Computed values

formula, symmetry, case, observed, theory, remark, result
Zr4NO, I41md, -, -, vdW-DF3-opt2, -, D(E) averaged from about 0.4 eV below to about 0.4 eV above EF 0.498 states/eV per atom
Mn5Al8, "R3m, No. 160", -, formation enthalpy -40.8 kcal/mol (298 K), optB88-vdW, doubtful: it includes the strain energy of another functional's geometry, formation energy from the elements -0.2 eV/atom
Hg2Zn3S2Te3 (010) surface, "Imm2, No. 44", 8.5 Å film, -, r2SCAN, -, average nearest-neighbour interatomic distance 2.490 Å; separation of the film's two opposite outermost atomic planes 7.441 Å; shortest nearest-neighbor distance 2.290 Å
AuInTe2, "Pccm, No. 49", "2D sheet, 1 layer", -, r2SCAN+rVV10, -, cleaving energy 0.3 J/m2
Ti3Ga (111) surface, "Pm-3m, No. 221", 11.5 Å film, -, LDA, -, D(E) averaged from about 0.2 eV below to about 0.2 eV above EF 1.519 states/eV per atom
TaV2Mn3 (110) surface, "P4/mmm, No. 123", 8.2 Å film, -, r2SCAN+rVV10, doubtful, computed VBM–CBM gap 0.0 eV
Al2In2NPAs2, "Pmm2, No. 25", -, -, HSE06, doubtful: it includes the strain energy of another functional's geometry, formation energy from the elements -0.4 eV/atom
ZnInAsSe, "R3m, No. 160", -, -, r2SCAN, -, reciprocal of the direction-averaged inverse hole effective mass 0.133 m₀
TiSn3S6Se2, "R-3m, No. 166", "neutral point defect Se_Sn, 24-atom cell, from the pure elements", -, LDA, doubtful: it includes the strain energy of another functional's geometry, ΔEf 1.6 eV
Ti3VRu2Si4, Amm2, -, -, PBEsol, -, volume 14 Å^3/atom
Ba3Hg2P4, C2/m, -, -, r2SCAN, -, formation energy from the elements -0.9 eV/atom
CsBr3 (11-20) surface, "R-3m, No. 166", 9.6 Å film, -, r2SCAN, -, electron affinity χ 4.4 eV
Sc6BiO12, R-3, "neutral Sc vacancy, 38-atom cell, from the pure elements", -, HSE06, doubtful: it includes the strain energy of another functional's geometry, ΔEf 11.9 eV
NaTl3Br4, "Cmmm, No. 65", "point defect Te_Br (next to 2 Na and 4 Tl), 25% Te", -, r2SCAN, -, unit-cell parameter a 9.356 Å; unit cell dimension b 12.56 Å; c 4.663 Å; average nearest-neighbor distance at the 6-coordinate dopant site 3.248 Å; relative change in volume per atom -1.554 %
Sr3AlO4H, I4/mcm, "S substituting for O, 1 in 16", -, B1WC, -, computed largest Eg near the Fermi energy 5.295 eV; computed highest occupied to lowest unoccupied eigenvalue gap 5.295 eV
Pt3Pd, P63/mmc, -, -, r2SCAN+D3(BJ)-ATM, -, computed VBM–CBM gap 0.0 eV
MgCd4S5, I-4m2, "(100) surface, 8.2 Å film", -, PBEsol, -, valence band maximum below the vacuum level 6.1 eV
Al2O3, C2/c, "(010) surface, 11.5 Å film", Al2O3 (phase not stated): mean surface energy 0.905 J/m² (polycrystal), optPBE-vdW, doubtful: it includes the strain energy of another functional's geometry, surface formation energy 1.8 J/m2
SrHgO2, "R-3m, No. 166", -, -, vdW-DF-C09, doubtful: it includes the strain energy of another functional's geometry, formation energy from the elements -1.9 eV/atom
GeP, "P-3m1, No. 164", "2D sheet, 1 layer", -, rev-vdW-DF2, -, electron affinity χ 4.7 eV
V3W5, "P4/mmm, No. 123", -, -, PBEsol, -, incompressibility 277 GPa
PdAuSb2, P-3m1, -, -, PBEsol, -, D(E) averaged from about 0.2 eV below to about 0.2 eV above EF 0.422 states/eV per atom; Fermi-surface average of vF 7.519 10⁵ m/s
CaHf3N4, "P63/mmc, No. 194", "point defect Nb_Ca, 1 in 6", -, r2SCAN, -, unit-cell parameter a 3.223 Å; c 21.51 Å; average nearest-neighbor distance at the 6-coordinate dopant site 2.371 Å; relative change in volume per atom -1.224 %
YInN2, "Pmmm, No. 47", -, -, r2SCAN, doubtful, reciprocal of the direction-averaged inverse hole effective mass 0.477 m₀